Calculated properties

Crystal & Space group & System & Method & Remark & Surface formation energy [J m⁻²] \\
\hline
disilicon dinitride oxide & #36 & (010) surface plane, d$_{slab}$ = 8.3 Å & GGA-PBE & doubtful: it includes the strain energy of another functional's geometry & 2.0 \\